[r2SCAN+rVV10] IOF in P212121, #19: net moment = 0.0 μB/atom
[r2SCAN+rVV10] Cs2CaScI6 in Imm2, #44: net moment = 0.0 μB/atom
[r2SCAN] NaGeNbO5 in C2/c, #15: net moment = 0.0 μB/atom
[r2SCAN] LiSi4C2N3 in Cmc21, #36: net moment = 0.0 μB/atom
[PBE] LaRhSn2 in Cmcm: net moment = 0.0 μB/atom
[r2SCAN] Ag2BaSiS4 in I-42m, #121: net moment = 0.0 μB/atom
[HSE06] beta-PtO2 in Pnnm, #58: net moment = 0.0 μB/atom
[r2SCAN] CsAuS2 in P4/mbm, #127: net moment = 0.0 μB/atom
[r2SCAN+rVV10] KAg2PO4 in I-42m, #121: net moment = 0.0 μB/atom
[r2SCAN] Li4Pd in I4/m, #87: net moment = 0.0 μB/atom
[r2SCAN] Rb4(O2)3 in R3c, #161: net moment = 0.1 μB/atom
[r2SCAN+rVV10] RbKPtC2 in Pnma, #62: net moment = 0.0 μB/atom
[r2SCAN] PaTl3 in Pm-3m: net moment = 0.0 μB/atom
[rev-vdW-DF2] ordered Cs0.5Li0.5TlCl3 in F-43m, #216: net moment = 0.0 μB/atom
[r2SCAN+rVV10] Tl2HgHfS4 in I-42m, #121: net moment = 0.0 μB/atom
[r2SCAN] K2Se3 in Pnma, #62: net moment = 0.0 μB/atom
[r2SCAN] Zn2Ti3O8 in P4332, #212: net moment = 0.0 μB/atom
[PBE] ZrTa8Se in P4/nmm, #129: net moment = 0.0 μB/atom
[r2SCAN+rVV10] Ag2HfCl6 in P-31c, #163: net moment = 0.0 μB/atom
[r2SCAN] K2EuIO6 in Fm-3m (remark: the magnetic order is undecided): net moment = 0.6 μB/atom
[r2SCAN+rVV10] BeAlReO6 in P21, #4: net moment = 0.0 μB/atom
[r2SCAN] Ag4IrO4 in I422, #97: net moment = 0.0 μB/atom
[PBE] NbBeB in P-6m2, #187: net moment = 0.0 μB/atom
[r2SCAN] YB3O6 in R3, #146: net moment = 0.0 μB/atom